First-principles data

| crystal | space group | case | theory | remark | result |
|---|---|---|---|---|---|
| Ti3Se4Te2 | #164 | in the Hf3Se4Te2 lattice | DFT (PBEsol) | doubtful | density of states N(E) averaged over approximately E_F ± 0.2 eV 0.430 states/eV per atom |
| ordered W0.5Mo0.5Se2 | #164 | - | PBE+D3(BJ) | - | V/N 20 Å^3/atom |